First-principles data

[r²SCANh, of the electrons alone, at long wavelengths] InSbO3 (Pnma): n_max − n_min = 0.084, index of refraction = 2.258
[PBEsol+U, of the electrons alone, at long wavelengths] SmMn2O5 mullite: n_max − n_min = 0.331, index of refraction = 2.508
[PBE0, of the electrons alone, at long wavelengths] Ca2SiO3(CN2) (P-62m): n_max − n_min = 0.211, index of refraction = 1.665
[r²SCAN, of the electrons alone, at long wavelengths] bismuth indium oxide BiInO3 (R3c): n_max − n_min = 0.079, index of refraction = 2.309